First-principles data

SrIr in Cmcm | r²SCAN | spectral reflectance R(λ) at 450 nm: 38 % | spectral reflectance R(λ) at 550 nm: 40 % | spectral reflectance R(λ) at 633 nm: 35 % | spectral reflectance R(λ) at 650 nm: 34 %
BaFe2H6 in P6/mmm | r²SCAN | ΔH_f: -0.26 eV per atom
Rb2SeOF4 in Cmcm | r²SCAN | shear modulus: 12.6 GPa | Young's modulus E: 32.6 GPa | Poisson ratio (ν): 0.30 | crystallographic density D_x: 3.92 g/cm^3 | incompressibility K: 25.1 GPa | universal elastic anisotropy index: 0.79
AgIn3Sn2S8 in R3m | r²SCAN | average volume per atom: 23.9 A^3/atom
Ca3Sc2Ge3O12 in Ia-3d | r²SCAN | shear modulus: 70.8 GPa | Young's modulus E: 180 GPa | Poisson ratio (ν): 0.27 | crystallographic density D_x: 4.21 g/cm^3 | incompressibility K: 131 GPa | universal elastic anisotropy index: 0.06
Pd7Ge2Sb in I4/mmm, Mössbauer signal from 121Sb nuclei | r²SCAN | antimony isomer shift referenced to InSb: 0.99 mm/s | Sb Mössbauer quadrupole coupling constant e²qQ: -0.27 mm/s | V_zz(Sb): 0.62 ×10²¹ V/m² | η_Q(Sb): 0.00
Mg2RhZn in Cmcm | r²SCAN | 400–700 nm absorption cross section per volume of a sphere in water in the small-particle limit: 19 μm²/μm³ | 700–1350 nm absorption cross section per volume of a sphere in water in the small-particle limit: 6.4 μm²/μm³
MgPd2Al in P4/mmm | r²SCAN | elastic tensor component C11: 227 GPa | elastic tensor component C12: 63.0 GPa | elastic tensor component C13: 122 GPa | elastic tensor component C33: 164 GPa | elastic tensor component C44: 75.3 GPa | elastic tensor component C66: 21.3 GPa
MgMn3I8 in R-3m | r2SCAN+U+rVV10 | E above hull: 0.0 meV/atom | crystallographic density D_x: 4.89 g/cm^3 | ΔH_f (incl. SOC): -0.923 eV per atom
Ni3Al7 in Im-3m | r²SCAN | ε′(633 nm): 8.9 | imaginary part of the dielectric constant at a wavelength of 633 nm: 35
Mn5Co in Cmmm | r²SCAN | V_zz(Co): 0.53 ×10²¹ V/m² | η_Q(Co): 0.84 | Co NQCC (absolute value): 5.42 MHz | Co NQR frequency ν_NQR (highest line): 1.07 MHz
C12H16CaK2N12O16 in C2/m | r2SCAN+rVV10 | V_zz(K): 0.51 ×10²¹ V/m² | η_Q(K): 0.62 | K NQCC (absolute value): 0.740 MHz | K NQR frequency ν_NQR (highest line): 0.393 MHz | V_zz(Ca): 1.82 ×10²¹ V/m² | η_Q(Ca): 0.11